DFT results

Task: estimate the HSE06 result for N replacing O in Hf1 O3 Sr1 (space group Pnma) (site 8d at 0.22 0.54 0.72) (remark: further charges may be stable).
Answer: PL FWHM (300 K, electron capture, initial charge 0) 0.67 eV

Q: What does r2SCAN with HSE06 band edges give for K replacing Ba in Ba2 O6 Sn1 Ti1 (space group Fm-3m) (remark: further charges may be stable)?
A: The PL FWHM (300 K, electron capture, initial charge 0) is 0.55 eV.